A Mg dopant on a Nb site in Nb₄O₅ in P4₂/nmc (1-in-16 replacement) was studied in PBEsol, where its ΔE_sub equals 0.36 eV.
A neutral Ba interstitial in BaO₆OsPb in P312 (27-atom host supercell, chemical potentials taken from the elemental phases) was studied in PBEsol (remark: doubtful: a reported test of magnetic order or of stability may not show what is said of it), where its formation energy E_f equals -3.72 eV.
Within PBEsol, Gd substituting for Nb in NbS in P3m1 (1 in 18) is found to have a mean density of states in a window of roughly ±0.4 eV centred on E_F of 0.594 states/eV per atom, a spin polarization near the Fermi level of -3.99 %, a net μ_spin per cell of 6.711 μ_B and a largest on-site spin moment of 6.798 μ_B.
A neutral N monovacancy (site 2 of 7) in InN₇Sc₄Y₂ in Imm2 (28-atom host supercell, chemical potentials taken from the elemental phases) was studied in mBEEF (remark: doubtful: it includes the strain energy of another functional's geometry), where its formation energy E_f equals 2.71 eV.